First-principles data

crystal	space group	case	method	remark	result
B2 PdAl	Pm-3m	substitutional Cu on the Al site (CuAl), 1 in 16	DFT-PBEsol	doubtful	ΔE<sub>sub</sub> 0.84 eV
Ta4Ga2N	Pbam	(100) surface, 10.8 Å film	DFT-PBEsol	-	surface energy per unit area 2.85 J/m^2
AuSbTe	C2/m	-	DFT-PBEsol	-	bulk modulus 46 GPa
KNa4I5	I4/mmm	-	HSEsol	-	calculated bandgap energy 4.44 eV
Ca2BiAs	P4/mmm	(110) surface, 10.0 Å film	hybrid DFT (HSE06)	doubtful	density of electronic states g(E) within roughly 0.2 eV on either side of the Fermi level 0.642 states/eV per atom
ordered Ba<sub>0.5</sub>Ca<sub>0.5</sub>Mn<sub>2</sub>Bi<sub>2</sub>	Pm	-	SevenNet-l3i5 (machine-learned potential)	not the ground state; doubtful: it relaxed to a cell whose proportions differ from the given one's by over 8%	isotropic shear modulus μ (Hill approximation) 11.08 GPa; Young's modulus (Voigt–Reuss–Hill average) 29.11 GPa; highest Γ-point phonon frequency of the simulation cell 186.4 cm^-1; energy of mixing ΔE<sub>mix</sub> (reference states: CaMn<sub>2</sub>Bi<sub>2</sub> and BaMn<sub>2</sub>Bi<sub>2</sub>, both in space group P21/m) 14.73 meV per atom; Hill-averaged Poisson ratio 0.313; v<sub>L</sub> (polycrystal) 2.339 km s⁻¹
MgSc<sub>2</sub>B<sub>6</sub>	P6/mmm	(10-10) facet, 14.0 Å film	WC	doubtful: it includes the strain energy of another functional's geometry	surface energy per unit area 3.28 J/m^2
Pd5SnSe2	-	sheet	PBEsol+U	-	calculated energy of the lowest unoccupied state relative to the highest occupied state 0.000 eV
Sc<sub>5</sub>ZrAu<sub>4</sub>	P4/mmm	substitutional Ag on the Au site (AgAu) (site 2 of 2), 1 in 16	MACE-MPA-0 (machine-learned potential)	-	ΔE<sub>sub</sub> 0.98 eV
MgPd<sub>6</sub>Ga<sub>8</sub>	-	thin film exposing the (10-11) face, about 12 Å thick (on the ordered crystal's own axes), with In for the outermost Ga	DFT-PBEsol	-	electron work function 4.36 eV
Ti<sub>2</sub>PdNi<sub>2</sub>	P4/mbm	(100) facet, 13.5 Å film	DFT (r2SCAN)	-	mean nearest-neighbour (NN) spacing 2.467 Å; slab thickness between the outermost nuclei 12.05 Å; minimum atomic pair distance r<sub>min</sub> 2.362 Å
Sc<sub>5</sub>Pt<sub>4</sub>Zn	P4/mmm	substitutional Co on the Pt site (CoPt) (next to 5 Pt, 8 Sc and 1 Zn), 1 in 16	DFT (r2SCAN)	-	density of electronic states g(E) within roughly 0.4 eV on either side of the Fermi level 0.564 states/eV per atom; spin polarization P close to the Fermi level 2.31 %; M<sub>tot</sub> per cell 1.368 μ_B; largest on-site spin moment 1.703 μ_B
TaW<sub>3</sub>S<sub>4</sub>Se<sub>4</sub>	Cm	-	r2SCAN+D3(BJ)	-	cell parameter a 25.32 Å; b 3.277 Å; c-axis lattice parameter 5.668 Å
YPd<sub>2</sub>Zn<sub>4</sub>	P4<sub>2</sub>/mnm	neutral Pd vacancy (VPd), 28-atom cell, from the pure elements	DFT-PBEsol	-	ΔE<sub>f</sub> 1.74 eV
LiCa2RuO6	P21/c	-	optPBE-vdW	-	density of electronic states g(E) within roughly 0.4 eV on either side of the Fermi level 0.456 states/eV per atom; spin polarization P close to the Fermi level 37.47 %; largest on-site spin moment 0.583 μ_B
LiYCu<sub>2</sub>P<sub>2</sub>	P-3m1	(10-10) facet, 3.4 Å film	HISS	doubtful	calculated bandgap energy 0.26 eV
Ca<sub>3</sub>AlO	Pm-3m	substitutional Zn on the Ca site (ZnCa), 1 in 24	r2SCAN+SOC	-	density of electronic states g(E) within roughly 0.4 eV on either side of the Fermi level 0.485 states/eV per atom
AuAg<sub>5</sub>Zn<sub>6</sub>	Cmmm	-	PET-OMat-S (machine-learned potential)	-	bulk modulus 88 GPa
NH<sub>4</sub>At	P-43m	(110) facet, 6.2 Å film	DFT (r2SCAN)	-	calculated bandgap energy 3.05 eV
La<sub>2</sub>Fe<sub>2</sub>Al<sub>2</sub>C	C2/m	(010) facet, 8.4 Å film	DFT-PBEsol	-	electron work function 3.67 eV
BaZnGa	Pnma	-	hybrid DFT (HSE06)	-	density of electronic states g(E) within roughly 0.4 eV on either side of the Fermi level 0.592 states/eV per atom
TiVGe	P4/nmm	(001) facet, 14.0 Å film	PBEsol+DMFT	-	largest local d moment surviving at long times in the paramagnet 0.598 μ_B; instantaneous d-shell moment (maximum over sites) 1.856 μ_B; mass enhancement m*/m 1.430
Ru<sub>4</sub>IrCo<sub>5</sub>	P3m1	substitutional Cu on the Co site (CuCo) (site 1 of 5), 20% Cu	hybrid DFT (HSE06)	doubtful: the cell isn't fully relaxed	density of electronic states g(E) within roughly 0.4 eV on either side of the Fermi level 0.462 states/eV per atom; spin polarization P close to the Fermi level 0.68 %; M<sub>tot</sub> per cell 7.997 μ_B; largest on-site spin moment 2.258 μ_B
ZrCr<sub>3</sub>Mo<sub>3</sub>P<sub>4</sub>	P-6m2	-	SevenNet-l3i5 (machine-learned potential)	-	bulk modulus 208 GPa
Ti<sub>4</sub>Ru<sub>5</sub>Ge	P4/mmm	(101) facet, 11.9 Å film	DFT (r2SCAN)	-	surface energy per unit area 2.93 J/m^2
BiSbTe<sub>3</sub>	Pmn2<sub>1</sub>	ultrathin sheet, 1 layer	HSE06+D3	-	EA 4.04 eV
Ag3SnSe4	Fmm2	-	PET-OMat-S (machine-learned potential)	-	V/N 28.0 Å^3/atom
CaNi<sub>2</sub>P<sub>2</sub>O<sub>8</sub>	R-3	substitutional Na on the Ca site (NaCa), 1 in 4	DFT-PBEsol	doubtful	ΔE<sub>sub</sub> 3.80 eV
FeCo<sub>3</sub>Ni<sub>3</sub>	R3m	(11-20) facet, 4.9 Å film	optPBE-vdW	doubtful: it includes the strain energy of another functional's geometry	surface energy per unit area 2.39 J/m^2
Bi<sub>3</sub>SbS<sub>8</sub>	Cm	-	r2SCAN+D3(BJ)	-	energy of mixing ΔE<sub>mix</sub> (reference states: BiS<sub>2</sub> and SbS<sub>2</sub>, both in space group C2/m) 3.197 meV per atom
NbRhNi<sub>2</sub>	Pmmn	(001) facet, 9.2 Å film	r2SCAN+rVV10	-	electron work function 4.67 eV
VMnAl2	F-43m	(110) surface, 8.3 Å film	hybrid DFT (HSE06)	doubtful	total magnetic moment per atom 0.27 μB/atom